DFT results

| Compound | Symmetry | System | measured | Functional | Remark | Result |
|---|---|---|---|---|---|---|
| molybdomenite (lead selenite) | - | (001) surface plane, 12.8 Å thick film | - | PBE | - | E_vac − E_VBM 5.9 eV |
| Mg₂Ag₄Ge₂Te₇S | P1 | - | - | PET-MAD-S 1.6+D3(BJ) (machine-learned potential) | - | V/N 30 Å³ per atom |
| Pb₂TeS | R-3m | - | - | r2SCAN | - | lattice parameter along the a axis 4.423 Å; c lattice constant 21.62 Å; density 7.808 g/cc; mean distance to the closest neighbouring atom 3.076 Å; shortest interatomic distance 3.023 Å |
| (100)-oriented t-zirconium dioxide surface | - | 3.6 Å thick film | - | PBEsol | - | E_vac − E_VBM 6.2 eV |
| Ga₃AlSr₄Si₄H₄ | P3m1 | - | - | r2SCAN | - | density 3.875 g/cc; mean distance to the closest neighbouring atom 2.101 Å; lattice parameter along the a axis 8.358 Å; c lattice constant 4.980 Å; mean nearest-neighbor distance dNN(Al) 1.734 Å; mean nearest-neighbor distance dNN(Ga) 1.741 Å |
| GeSb₂Te₄ (GST124) | R3m | 2D sheet, 2 monolayers | - | r2SCAN | doubtful | E_vac − E_VBM 5.2 eV |
| GeSiO4 | Cmmm | (010) surface, 6.2 Å film | - | LDA | - | electron affinity (EA) 6.1 eV |
| Ni₂Co | C2/m | - | - | MEAM (force field) | - | bulk elastic modulus 208 GPa |
| WMoSe2Te2 | Cm | sheet, 1 layer | - | LDA | - | theoretical band gap 1.3 eV |
| (100)-oriented MoWSi₄ surface | C2/m | 3.9 Å thick film | - | PBE | - | mean distance to the closest neighbouring atom 2.509 Å; film thickness (nucleus to nucleus) 2.468 Å; shortest interatomic distance 2.468 Å |
| MgSi₂ | R-3m | neutral Mg vacancy defect (VMg), 48-atom simulation cell, Mg-rich chemical potentials | - | revPBE+D3(BJ) | doubtful: it includes the strain energy of another functional's geometry | formation energy E_f 1.5 eV |
| PtNiGe | I-4m2 | (100) surface, 9.7 Å film | - | PBEsol | - | density of states within about 0.2 eV of the Fermi energy 0.551 states/eV per atom |
| GaAlBAs3 | P3m1 | (11-20) surface, 5.8 Å film | - | r2SCAN | - | electron affinity (EA) 4.2 eV |
| SnSi₃ | Fmm2 | - | - | MACE-MPA-0 (machine-learned potential) | - | formation energy per atom 0.2 eV/atom |
| MoSi₄C₅ | P3m1 | neutral Mo vacancy defect (VMo), 40-atom supercell, referenced to the pure elements | - | PBEsol | - | formation energy E_f 2.9 eV |
| (11-20)-oriented AlBN₂ surface | P3m1 | 8.6 Å thick film | - | PET-OMAD-S (machine-learned potential) | - | γ_surf 1.0 J/m2 |
| MoWTaP₃ | Amm2 | C on the P site (CP) (next to 4 Mo and 2 W), C doping level: 6.67% | - | r2SCAN+rVV10 | - | density of states within about 0.4 eV of the Fermi energy 0.390 states/eV per atom |
| AgInSe₂ (silver indium selenide) | P4/nmm | (100) surface plane, 7.9 Å thick film | bulk AgInSe2 (I-42d): band gap 1.18 eV | PBEsol | - | theoretical minimum direct band gap 0.340 eV |
| ZrHf₂N₄ | Fd-3m | - | - | PBE | - | theoretical band gap 0.8 eV |
| (11-20)-oriented In₅P₄As surface | R3m | 4.2 Å thick film | - | PBE | - | electron affinity (EA) 3.6 eV |
| Ga₆In₂P₆AsSb | Cm | - | - | MACE-MPA-0 (machine-learned potential) | - | V/N 24 Å³ per atom |
| AlGa₃P₂As₂ | Pm | at a (001) biaxial strain of +1.6%, indices referred to the ordered structure's axes | - | PBE | - | theoretical max. energy gap near EF 0.909 eV; theoretical energy gap between occupied and unoccupied states 0.909 eV |
| GaInSSe | R3m | 2D sheet, 2 monolayers | - | PBE+D3(BJ) | - | cleavage energy Ecl 0.3 J/m2 |
| 6H-zinc sulphide | - | neutral Zn vacancy defect (VZn) (site 3 of 3), 36-atom supercell | undoped ZnS (6H, P63mc): band gap 3.84 eV | B3LYP | - | theoretical max. energy gap near EF 2.793 eV; theoretical energy gap between occupied and unoccupied states 0.000 eV |